Computed values

thermal ALD of PtSi on Si-terminated PtSi(011) (axes b < a < c) from Pt(CH2CHCH2)2, then SiCl4, then H2, doses: 10 Pa for 2 s then 100 Pa for 10 s then 100 Pa for 10 s, with 5 s purges by a mean-field microkinetic model on optB88-vdW//rev-vdW-DF2 (worse than guessing on published processes) (remark: this model missed its lab check; growth from the precursor alone may be false; the model has no sink for the precursor's carbon, so any that stays limits growth; saturation is unsure, as dense layers rebuild the surface; no growth of PtSi, with solid C favoured; that may be false, as this functional puts deposition too far uphill) -> net Pt gain per ALD cycle at a substrate temperature of 100 °C 0.00 atoms/nm², net Si gain per ALD cycle at a substrate temperature of 100 °C 0.00 atoms/nm²